{"formula": "perovskite superlattice with SrTiO3 and CaTiO3 layered parallel to the (111) plane", "case": "repeating sequence of 3 then 1 cation planes, unstressed cell", "xc": "HSE06 on r2SCAN+rVV10 geometries", "remark": "not checked against measurements", "energy with respect to 0.75 SrTiO3 + 0.25 CaTiO3 in their perovskite phases [meV per formula unit]": 50.7}
{"formula": "SrTiO3 (perovskite, 8 f.u. cell, 2 Ca in place of Sr)", "case": "quasi-random site occupation (one cell), zero-stress geometry", "xc": "GGA-PBEsol", "remark": "not checked against measurements; the perovskite cell's tilts and polarity may come from its cation order", "energy with respect to 0.75 SrTiO3 + 0.25 CaTiO3 in their perovskite phases [meV per formula unit]": 46.9}